{"formula": "intermediate (INT) along the aqueous-phase pathway for W–O bond breaking by Cl⁻ in the WO2(OH)-OWO2OH cluster model of WO3", "case": "3 further explicit waters, etchant at 1 mol/L, a path on which the metal first binds the new group; at this point: with the bond whole and a new group other than water on the metal", "xc": "ωB97M-V/SMD//B3LYP-D4", "Wiberg bond order between the central W and the leaving O": 0.78, "IAO atomic charge at the W centre [e]": 2.01, "IAO partial charge of the leaving oxygen atom [e]": -0.84, "Wiberg bond order of the new W–Cl bond": 0.28}
{"formula": "reaction intermediate for cleavage of the W–O bond in WO2(OH)-OWO2OH (WO3 cluster model) by HF in aqueous solution", "case": "4 further explicit waters, etchant at 1 mol/L, a path on which the metal first binds the new group; at this point: with the bond whole and a new group other than water on the metal", "xc": "ωB97M-V/SMD//B3LYP-D4", "Wiberg bond order between the central W and the leaving O": 0.85, "IAO atomic charge at the W centre [e]": 2.10, "IAO partial charge of the leaving oxygen atom [e]": -0.83, "Wiberg bond order of the new W–F bond": 0.57}